Compound, Case, Theory, Intrinsic atomic orbital (IAO) charge on the Ge center [e], Partial charge on the leaving silicon from intrinsic atomic orbital analysis [e], Ge-O Wiberg bond order (forming bond)
third transition state in the aqueous oxidation of the Ge-Si bond of GeHF2-SiH3 (a cluster model of SiGe) by HO2⁻, "3 further explicit waters, etchant at 1 mol/L, multistep oxidation; at this point: Ge-O forms and O-O breaks", ωB97M-V/SMD//B3LYP-D4, 0.64, 1.02, 0.19